Calculations on Ga2CO (P-4m2) with PBEsol yield an elastic constant C13 of 113.7 GPa, an elastic constant C33 of 176.4 GPa, an elastic constant C44 of 113.1 GPa, a Poisson's ratio (Hill average) of 0.260, a longitudinal speed of sound in a polycrystal of 6.785 km/s and a transverse speed of sound in a polycrystal of 3.862 km/s.
Calculations on ordered Mg0.4Zn0.6O (#160) with PBEsol yield an elastic constant C13 of 86.13 GPa, an elastic constant C33 of 222.7 GPa, an elastic constant C44 of 35.61 GPa, a Poisson's ratio (Hill average) of 0.358, a longitudinal speed of sound in a polycrystal of 6.449 km/s and a transverse speed of sound in a polycrystal of 3.032 km/s.
With PBEsol, we obtain for InCd2AgS4 (#121) an elastic constant C13 of 55.78 GPa, an elastic constant C33 of 74.39 GPa, an elastic constant C44 of 24.69 GPa, a Poisson's ratio (Hill average) of 0.376, a longitudinal speed of sound in a polycrystal of 4.148 km/s and a transverse speed of sound in a polycrystal of 1.852 km/s.
Calculations on Sn2NaAgI6 (#146) with PBEsol yield an elastic constant C13 of 19.26 GPa, an elastic constant C33 of 31.32 GPa, an elastic constant C44 of 8.01 GPa, a Poisson's ratio (Hill average) of 0.376, a longitudinal speed of sound in a polycrystal of 2.361 km/s and a transverse speed of sound in a polycrystal of 1.053 km/s.
Calculations on MgMoCu2 (P4/mmm) with PBEsol yield an elastic constant C13 of 110.9 GPa, an elastic constant C33 of 169.2 GPa, an elastic constant C44 of 105.6 GPa, a Drude plasma energy (mean over directions) of 6.027 eV, a Drude plasma energy (in the basal plane) of 6.843 eV and a Drude plasma energy (along c) of 3.915 eV.
With PBEsol, we obtain for InScCO (#186) an elastic constant C13 of 87.09 GPa, an elastic constant C33 of 284.6 GPa, an elastic constant C44 of 49.10 GPa, a Poisson's ratio (Hill average) of 0.288, a longitudinal speed of sound in a polycrystal of 6.578 km/s and a transverse speed of sound in a polycrystal of 3.588 km/s.
Calculations on ordered Ca0.5Sr0.5S0.5Te0.5 (#160) with PBEsol yield an elastic constant C13 of 31.40 GPa, an elastic constant C33 of 76.17 GPa, an elastic constant C44 of 37.30 GPa, a Poisson's ratio (Hill average) of 0.239, a longitudinal speed of sound in a polycrystal of 4.512 km/s and a transverse speed of sound in a polycrystal of 2.641 km/s.
Calculations on SnCdSe (#156) with LDA yield an elastic constant C13 of 46.96 GPa, an elastic constant C33 of 83.02 GPa, an elastic constant C44 of 31.86 GPa, a Poisson's ratio (Hill average) of 0.321, a longitudinal speed of sound in a polycrystal of 3.394 km/s and a transverse speed of sound in a polycrystal of 1.743 km/s.
With r2SCAN, we obtain for Ir2Ru (#164) an elastic constant C13 of 175.3 GPa, an elastic constant C33 of 733.4 GPa, an elastic constant C44 of 210.1 GPa, a Poisson's ratio (Hill average) of 0.234, a longitudinal speed of sound in a polycrystal of 5.963 km/s and a transverse speed of sound in a polycrystal of 3.512 km/s.
With PBEsol, we obtain for GaNbHf2 (#123) an elastic constant C13 of 98.20 GPa, an elastic constant C33 of 168.9 GPa, an elastic constant C44 of 69.12 GPa, a Drude plasma energy (mean over directions) of 4.749 eV, a Drude plasma energy (in the basal plane) of 5.411 eV and a resistivity times mean free path, ρλ (mean over directions) of 9.239 10⁻¹⁶ Ω m².
Calculations on Mo4Mn (#166) with PBEsol (remark: not the ground state) yield an elastic constant C13 of 150.2 GPa, an elastic constant C33 of 387.5 GPa, an elastic constant C44 of 117.0 GPa, a largest spin moment on one atom of 1.010 μB, a Poisson's ratio (Hill average) of 0.283 and a longitudinal speed of sound in a polycrystal of 6.030 km/s.
With rVV10, we obtain for Zr3S2Se4 (#156) an elastic constant C13 of 11.72 GPa, an elastic constant C33 of 43.57 GPa, an elastic constant C44 of 10.57 GPa and a Poisson's ratio (Hill average) of 0.242.
With PBEsol, we obtain for CdK4P2 (#166) an elastic constant C13 of 8.36 GPa, an elastic constant C33 of 42.68 GPa, an elastic constant C44 of 5.84 GPa, a Poisson's ratio (Hill average) of 0.288, a longitudinal speed of sound in a polycrystal of 3.625 km/s and a transverse speed of sound in a polycrystal of 1.979 km/s.
With HSE06, we obtain for InPtCa2 (#123) (remark: doubtful: it relaxed to a cell whose proportions differ from the given one's by over 8%) an elastic constant C13 of 35.35 GPa, an elastic constant C33 of 53.15 GPa, an elastic constant C44 of 32.30 GPa, a Poisson's ratio (Hill average) of 0.286, a longitudinal speed of sound in a polycrystal of 3.318 km/s and a transverse speed of sound in a polycrystal of 1.817 km/s.
Calculations on YRbTe2 (#164) with PBEsol yield an elastic constant C13 of 16.87 GPa, an elastic constant C33 of 58.66 GPa, an elastic constant C44 of 16.88 GPa, a Poisson's ratio (Hill average) of 0.262, a longitudinal speed of sound in a polycrystal of 3.256 km/s and a transverse speed of sound in a polycrystal of 1.849 km/s.
With HSE06, we obtain for AlIrPt2Co2 (#99) an elastic constant C13 of 167.2 GPa, an elastic constant C33 of 237.0 GPa, an elastic constant C44 of 119.5 GPa, a largest spin moment on one atom of 2.481 μB, a Poisson's ratio (Hill average) of 0.306 and a longitudinal speed of sound in a polycrystal of 4.608 km/s.
Calculations on AlAgSiS4 (#82) with PBEsol yield an elastic constant C13 of 35.78 GPa, an elastic constant C33 of 62.20 GPa, an elastic constant C44 of 32.81 GPa, a Poisson's ratio (Hill average) of 0.266, a longitudinal speed of sound in a polycrystal of 4.695 km/s and a transverse speed of sound in a polycrystal of 2.651 km/s.
Calculations on AlCo3Ti2 (#123) with PBEsol yield an elastic constant C13 of 137.5 GPa, an elastic constant C33 of 277.2 GPa, an elastic constant C44 of 90.06 GPa, a largest spin moment on one atom of 0.907 μB, a Poisson's ratio (Hill average) of 0.307 and a longitudinal speed of sound in a polycrystal of 6.537 km/s.
With HSE06, we obtain for RuCaSi2 (#123) an elastic constant C13 of 78.41 GPa, an elastic constant C33 of 215.9 GPa, an elastic constant C44 of 71.17 GPa, a Poisson's ratio (Hill average) of 0.247, a longitudinal speed of sound in a polycrystal of 6.588 km/s and a transverse speed of sound in a polycrystal of 3.820 km/s.
With PBEsol, we obtain for AlNaMg2Te4 (#121) an elastic constant C13 of 28.23 GPa, an elastic constant C33 of 29.72 GPa, an elastic constant C44 of 14.26 GPa, a Poisson's ratio (Hill average) of 0.370, a longitudinal speed of sound in a polycrystal of 3.359 km/s and a transverse speed of sound in a polycrystal of 1.523 km/s.
Calculations on SiBiTe3 (R-3) with LDA yield an elastic constant C13 of 16.37 GPa, an elastic constant C33 of 29.17 GPa, an elastic constant C44 of 14.42 GPa and a Poisson's ratio (Hill average) of 0.265.
Calculations on PbSi4C5 (I-4) with PBEsol yield an elastic constant C13 of 123.9 GPa, an elastic constant C33 of 337.7 GPa, an elastic constant C44 of 195.5 GPa, a Poisson's ratio (Hill average) of 0.190, a longitudinal speed of sound in a polycrystal of 8.515 km/s and a transverse speed of sound in a polycrystal of 5.267 km/s.
With HSE06, we obtain for CaAg2Ge (R-3m) an elastic constant C13 of 24.57 GPa, an elastic constant C33 of 37.70 GPa, an elastic constant C44 of 14.29 GPa, a Poisson's ratio (Hill average) of 0.303, a longitudinal speed of sound in a polycrystal of 3.340 km/s and a transverse speed of sound in a polycrystal of 1.774 km/s.
With PBEsol, we obtain for Ti2Y (#166) an elastic constant C13 of 42.72 GPa, an elastic constant C33 of 138.0 GPa, an elastic constant C44 of 35.09 GPa, a Drude plasma energy (mean over directions) of 3.587 eV, a Drude plasma energy (in the basal plane) of 3.851 eV and a resistivity times mean free path, ρλ (mean over directions) of 11.27 10⁻¹⁶ Ω m².